Simulation summary

Ti2VAg (space group P42/mmc) / WC / electronic DOS in a window of about ±0.2 eV centered on the Fermi energy: 0.950 states/eV per atom
PbCO2Cl (space group C2/m, No. 12), under biaxial strain of +1% in the (010) plane / DFT-PBEsol / static ε_r: 31
PdIn2 (space group Fm-3m) / BEEF-vdW / lowest zone-centre optic mode frequency (negative when imaginary): 115.8 1/cm
Pt3Au5 (space group R-3m, No. 166) / DFT-HSE06 / formation energy from the elements: 0.0 eV per atom
ordered Ge0.75Si0.25O2 (space group Pmmm, No. 47) / PET-OMAD-S (machine-learned potential) / volume: 9 Å³/atom
Cs4KNaAt6 (space group C2/m, No. 12) / PET-MAD-S 1.6 (machine-learned potential) (remark: doubtful: it relaxed to a cell whose proportions differ from the given one's by over 8%) / volume: 56 Å³/atom
ScHfSn (space group P4/nmm, No. 129) / DFT-r2SCAN / electronic DOS in a window of about ±0.2 eV centered on the Fermi energy: 0.558 states/eV per atom / orientationally averaged unscreened plasma frequency: 2.793 eV / basal-plane Drude plasma energy ħω_p: 3.221 eV / unscreened plasma frequency along c: 1.629 eV / orientation-averaged ρλ product: 24.41 10⁻¹⁶ Ω m² / product of resistivity and electron mean free path in the ab plane: 18.44 10⁻¹⁶ Ω m²
InScN2 (space group I-42d) / DFT-PBEsol / formation energy from the elements: -0.9 eV per atom
V4AuAlC2 (space group P-6m2, No. 187) / HISS / electronic DOS in a window of about ±0.2 eV centered on the Fermi energy: 0.379 states/eV per atom
CsEuS2 (space group P63/mmc, No. 194) / rMS-RPBEl / calculated energy gap: 0.0 eV
Ca2IrCuC (space group P4/mmm, No. 123) / vdW-DF-cx / volume: 19 Å³/atom
ordered Mg0.2Hg0.4Zn0.4S (space group R3m, No. 160) / DFT-PBEsol (remark: without LO-TO splitting) / highest-frequency Γ mode without LO–TO splitting: 375 1/cm
Na5BiF8 (space group C2/m, No. 12), lattice parameters set to Ag5BiF8 values / DFT-r2SCAN / lowest zone-centre optic mode frequency (negative when imaginary): -48.82 1/cm / average high-frequency dielectric constant: 1.984 / zero-frequency electronic refractive index (directional average): 1.408
SnZr3SSe7 (space group P3m1, No. 156) / HSE06+D3(BJ) / formation energy from the elements: -1.3 eV per atom
Li2HgSnSSe3 (space group Cm, No. 8) / DFT-PBEsol (remark: doubtful) / mean nearest-neighbour distance: 2.460 Å
SrLu2Se4 (space group Fd-3m, No. 227) / MACE-MPA-0 (machine-learned potential) (remark: without LO-TO splitting) / highest-frequency Γ mode without LO–TO splitting: 192 1/cm
ordered Sc0.25Ga0.25Al0.5N (space group P3m1, No. 156), +1% uniaxial deformation along [0001], cell otherwise fixed / DFT-HSE06 / calculated energy gap: 4.1 eV
SnFe3Ge2 (space group P6/mmm, No. 191), under uniaxial strain of -0.5% in the [11-20] direction / BEEF-vdW / magnetization M: 0.8 Bohr magnetons per atom
Ti2FeCoAl8 (space group I4/mmm) / WC / calculated energy gap: 0.0 eV
ZnGa2SiAs4 (space group I-42m, No. 121), under biaxial strain of -2% in the (100) plane / DFT-PBEsol / strain energy E_s: 6.737 meV per atom / mean in-plane stress σ_∥ (positive = tensile): -2.518 GPa
Pd2In (space group Fd-3m, No. 227), lattice parameters set to Ni2In values / OFR2 / electronic DOS in a window of about ±0.2 eV centered on the Fermi energy: 0.591 states/eV per atom
TiMnSn2O8 (space group Immm, No. 71) / DFT-r2SCAN / electron band mass: 0.43 mₑ
Cs2ZrBr5I (space group I4mm), -0.8% biaxial strain in the (100) plane / DFT-r2SCAN / volume: 38 Å³/atom
Ga2FeAsS3 (space group Cm, No. 8), lattice parameters set to Ga2AlAsS3 values / AM05 / electronic DOS in a window of about ±0.2 eV centered on the Fermi energy: 0.585 states/eV per atom / spin polarisation near the Fermi level: -36.87 % / maximum atom-resolved spin moment: 3.325 μB